First-principles data

Task: estimate the r2SCAN result for ordered CsCdBr$_{2.5}$Cl$_{0.5}$ (No. 139).
Answer: energy of mixing from CsCdCl3 and CsCdBr3 in the Pm-3m structure 3.346 meV/atom